We ran DFT-PBEsol on PtIr2NiSi4 in Pm and found that its average DOS within approximately ±0.2 eV of the Fermi level is 0.174 states/eV per atom.
When 3R-tantalum(IV) sulfide is calculated with DFT (r2SCAN), the average DOS within approximately ±0.2 eV of the Fermi level is 0.732 states/eV per atom and the mean Fermi speed is 2.763 10⁵ m/s.
When Hf2NbSi4Ta in Pmmm, no. 47 (at 12 GPa) is calculated with DFT (r2SCAN), the average DOS within approximately ±0.2 eV of the Fermi level is 0.437 states/eV per atom.
We ran DFT (LDA) on GePd4V in P-6m2, no. 187 and found that its average DOS within approximately ±0.2 eV of the Fermi level is 0.995 states/eV per atom, its spin polarisation near the Fermi level is 34.70 % and its highest spin magnetic moment among all atomic sites is 1.195 μ_B.